First-principles data

TaNb3P4 (P1), neutral Nb vacancy (site 3 of 4), 32-atom cell
functional: PBEsol
calculated occupied-unoccupied gap: 0.000 eV

(11$\bar{2}$0) rhombohedral InGa$_{2}$BAs$_{4}$ surface (R3m, #160), 5.9 Å thin film
functional: HSE06
ionization potential: 4.93 eV

trigonal InAl$_{2}$PSb$_{2}$ (P3m1, #156)
functional: HSE06
calculated energy band gap: 0.35 eV

trigonal Ti$_{8}$In$_{2}$C$_{3}$N$_{3}$ (P$\bar{3}$m1, #164)
functional: PBEsol
single-crystal elastic constant C33: 334.1 GPa
single-crystal elastic constant C44: 130.7 GPa
Voigt-Reuss-Hill Poisson ratio ν$_{VRH}$: 0.209

(1 0 0) tetragonal Sr$_{2}$CoPtO$_{6}$ surface (I4/m, #87), 10.5 Å thin film
functional: HSE06
maximum site-projected spin moment: 2.543 μB

Ag3PS4 (Pmn21), Zr substituting for Ag (site 1 of 2), 1 in 12
functional: LDA
remark: doubtful: the moment doesn't fit the electron count, so bands are partly filled on this k-mesh
total spin magnetic moment of the cell: 0.696 μB
maximum site-projected spin moment: 0.274 μB

VSb2Se4 (P-1), Mo substituting for V (site 1 of 2), 1 in 4
functional: PBEsol+DMFT
maximum dynamically screened moment of a d shell in the paramagnetic state: 3.014 μB
largest instantaneous d-electron local moment: 3.145 μB

monoclinic Sn$_{3}$Si$_{4}$ (C2/m, #12)
functional: HSE06
electronic density of states near the Fermi level (within about 0.4 eV): 0.022 states/eV per atom

orthorhombic Sc$_{2}$Te$_{3}$ (Fddd, #70)
functional: HISS
calculated lowest direct bandgap: 0.992 eV

Mg$_{8}$La, (110)-oriented slab, approx. thickness: 14 Å, orientation: {100} (parent cubic basis), substitution: Ca for outermost Mg
functional: BEEF-vdW
electron work function: 3.23 eV

ScZrRuIn (P4mm), Hf substituting for Sc, 1 in 8
functional: r2SCAN+D3(BJ)-ATM
energy of substitution: 0.56 eV

rhombohedral ScCrS$_{3}$ (R$\bar{3}$, #148), scandium-site hafnium, 1 of 6 replaced
functional: HSE06
calculated width of the largest electronic gap close to E$_{F}$: 1.417 eV
calculated occupied-unoccupied gap: 0.000 eV
total spin magnetic moment of the cell: 19 μB
maximum site-projected spin moment: 3.179 μB

orthorhombic VPtGa (Cmcm, #63), vanadium-site tungsten, 1 of 8 replaced
functional: r2SCAN+rVV10
electronic density of states near the Fermi level (within about 0.4 eV): 0.607 states/eV per atom
spin polarisation in the vicinity of the Fermi level: 2.97 %
total spin magnetic moment of the cell: 0.783 μB
maximum site-projected spin moment: 2.117 μB

CaAg4Al6 (P-6m2)
functional: HSE06
electronic density of states near the Fermi level (within about 0.4 eV): 0.246 states/eV per atom

HfPdZn4 (P6/mmm), neutral N interstitial, 36-atom cell, from the pure elements
functional: r²SCAN
formation energy: -0.60 eV

tetragonal CuCr$_{2}$Se$_{4}$ (I4$_{1}$/amd, #141), copper-site gallium, 1 of 4 replaced
functional: LDA
electronic density of states near the Fermi level (within about 0.4 eV): 0.290 states/eV per atom
spin polarisation in the vicinity of the Fermi level: 70.73 %
total spin magnetic moment of the cell: 22.08 μB
maximum site-projected spin moment: 3.148 μB